1. bare W(110) versus amorphous Si3N4 with 4.3 NH2 and 4.3 NH per nm², initial uptake of tetrakis(dimethylamido)hafnium after the inhibitor hexamethyldisilazane (100 Pa; a full layer wherever it stays), precursor at 10 Pa: transition-state theory on r2SCAN+rVV10 (no better than guessing on published processes) (remark: this method missed its lab check on sticking probabilities; first steps on ideal surfaces, not a film's selectivity; one patch of a glass that a learned potential made; the slab has a lower form; this approach missed its lab check on selectivity) log10 of the uptake rate on W(110) over that on Si3N4 (150 °C) -10.2, log10 of the uptake rate on W(110) over that on Si3N4 (250 °C) -8.7, log10 of the uptake rate on W(110) over that on Si3N4 (350 °C) -7.4